Computed values

crystal	space group	system	functional	remark	ionization potential [eV]
ScGaAlN3	P3m1, trigonal	(11-20) slab, 8.1 Å film	DFT-PBE	-	4.53
InGaAlSb3	P3m1, trigonal	(11-20) slab, 6.7 Å film	DFT-PBEsol	-	4.75
chalcopyrite zinc tin antimonide	-	(110) slab, 8.9 Å film	HSEsol	-	4.94
HgZnTe2	P3m1, trigonal	(11-20) slab, 4.5 Å film	DFT-PBE	-	5.46
rock salt calcium monoselenide	Fm-3m, cubic	(001) slab, 8.9 Å film	RPBE	-	4.57
GaAlN2	P3m1, trigonal	(11-20) slab, 7.9 Å film	HSE06@PBE	-	6.56
hafnium germanate	Cmmm, orthorhombic	(100) slab, 9.8 Å film	DFT (LDA)	-	8.01
MgSn3O4	-	sheet	DFT-PBEsol	doubtful	5.36
TiSiC2	P63mc, hexagonal	(11-20) slab, 7.9 Å film	DFT-PBEsol	-	4.38
SnGeSi4	Imm2, orthorhombic	(010) slab, 6.1 Å film, hydrogen-capped	DFT-PBE	-	4.61
monoclinic indium(II) selenide	C2/m, monoclinic	sheet, 3 layers	PBE+D3(BJ)	-	5.47
rutile ZnF2	P42/mnm	(110) surface, 10.2 Å film	DFT-r2SCAN	-	8.34